Simulation summary

ordered Mg0.5Cd0.5S0.5Te0.5 (R3m) was studied in PET-MAD-S 1.6 (machine-learned potential), where its ΔEf equals -0.98 eV atom⁻¹.

Sc2PbSb (Cmcm) was studied in MACE-MPA-0 (machine-learned potential), where its ΔEf equals -0.63 eV atom⁻¹.

Within LAK, CaTiSeO6 (P-31m) (remark: doubtful: it includes the strain energy of another functional's geometry) is found to have a ΔEf of -2.00 eV atom⁻¹.

Within PET-MAD-S 1.6 (machine-learned potential), Sr4AsBr5 (C2/m) is found to have a ΔEf of -2.31 eV atom⁻¹.

Within mBEEF, Zr3IrCoNiAl3 (P-62m) is found to have a ΔEf of -0.80 eV atom⁻¹.

Within LAK, W2TiTe6 (P-6m2) (remark: doubtful: it includes the strain energy of another functional's geometry) is found to have a ΔEf of -0.15 eV atom⁻¹.

Within rev-vdW-DF2, Ag2TiBr6 (R-3) is found to have a ΔEf of -1.00 eV atom⁻¹.

C2H6Ca (P21/c) was studied in PET-OMat-S (machine-learned potential) (remark: doubtful: it includes the strain energy of another functional's geometry), where its ΔEf equals -0.22 eV atom⁻¹.

Within DFT-LDA, Au3AgIn3Sb2 (C2221) (remark: doubtful: it includes the strain energy of another functional's geometry) is found to have a ΔEf of -0.10 eV atom⁻¹.

Pb5SnSe6 (P-3m1) was studied in HSE06 hybrid DFT, where its ΔEf equals -0.58 eV atom⁻¹.

Within r2SCAN meta-GGA, Sc2Bi4O9 (C2/m) is found to have a ΔEf of -2.01 eV atom⁻¹.

Co2NiIr2Al5 (P-1) (P-1 order) was studied in r2SCAN meta-GGA (remark: doubtful: a missing or small moment may come from starting with too little spin, or none), where its ΔEf equals -0.75 eV atom⁻¹.